Simulation summary

- SnNbS2 (P63/mmc): r²SCAN r.m.s. velocity on the Fermi surface 7.52 10⁵ m/s, intermediate plasma frequency ωp normalized to the smallest ωp 2.3
- Nb3Se4 (P63/m): r²SCAN r.m.s. velocity on the Fermi surface 2.16 10⁵ m/s, plasma energy ratio max(ħω_p)/min(ħω_p) 5.18
- Lu2Y3Si3 (P63/mcm): r²SCAN r.m.s. velocity on the Fermi surface 2.66 10⁵ m/s
- LiIrAl2 (Fm-3m): r²SCAN r.m.s. velocity on the Fermi surface 8.65 10⁵ m/s
- MgZr3Fe8 (R3m): r²SCAN r.m.s. velocity on the Fermi surface 2.84 10⁵ m/s, ω_p²(majority spin) − ω_p²(minority spin) 3.1 eV²
- Ta2W2Al11 (C2/m): r²SCAN r.m.s. velocity on the Fermi surface 2.11 10⁵ m/s
- Ba6InN2 (P-6m2): r²SCAN r.m.s. velocity on the Fermi surface 2.59 10⁵ m/s
- Na2NiRuAs2 (Ibam): r²SCAN r.m.s. velocity on the Fermi surface 2.99 10⁵ m/s, intermediate plasma frequency ωp normalized to the smallest ωp 2.6
- BiNi3S2 (I4/mmm): r²SCAN r.m.s. velocity on the Fermi surface 4.33 10⁵ m/s, intermediate plasma frequency ωp normalized to the smallest ωp 1.5
- TaRh2B2 (Cc): r²SCAN r.m.s. velocity on the Fermi surface 2.47 10⁵ m/s
- MgHfBi (P4/nmm): r²SCAN r.m.s. velocity on the Fermi surface 6.00 10⁵ m/s, intermediate plasma frequency ωp normalized to the smallest ωp 3.7
- Ca2Ga2Sb (R-3m): r²SCAN r.m.s. velocity on the Fermi surface 5.90 10⁵ m/s, intermediate plasma frequency ωp normalized to the smallest ωp 1.0
- ScNi4Be8 (I4/mmm): r²SCAN r.m.s. velocity on the Fermi surface 5.00 10⁵ m/s, plasma energy ratio max(ħω_p)/min(ħω_p) 1.22
- La2Zn2I (R-3m): r²SCAN r.m.s. velocity on the Fermi surface 1.99 10⁵ m/s, intermediate plasma frequency ωp normalized to the smallest ωp 2.3
- ScIrGe (Pnma): r²SCAN r.m.s. velocity on the Fermi surface 2.93 10⁵ m/s
- IrPt4Al2Si (Pbam): r²SCAN r.m.s. velocity on the Fermi surface 4.52 10⁵ m/s
- Os2TiAl (Fm-3m): r²SCAN r.m.s. velocity on the Fermi surface 4.48 10⁵ m/s
- NiCuBe2 (P4/mmm): r²SCAN r.m.s. velocity on the Fermi surface 7.53 10⁵ m/s
- LiMnTe2 (P4/mmm): r²SCAN r.m.s. velocity on the Fermi surface 6.29 10⁵ m/s, ω_p²(majority spin) − ω_p²(minority spin) 15.6 eV²
- tetragonal Ni3P: r²SCAN r.m.s. velocity on the Fermi surface 2.28 10⁵ m/s
- CaW2O6 (R32): r²SCAN r.m.s. velocity on the Fermi surface 8.09 10⁵ m/s
- PaRuB2 (Pnma): r²SCAN r.m.s. velocity on the Fermi surface 2.16 10⁵ m/s
- NbRh2B2 (Imm2): r²SCAN r.m.s. velocity on the Fermi surface 3.74 10⁵ m/s
- Hf2TiSb (I4/mcm): r²SCAN r.m.s. velocity on the Fermi surface 2.73 10⁵ m/s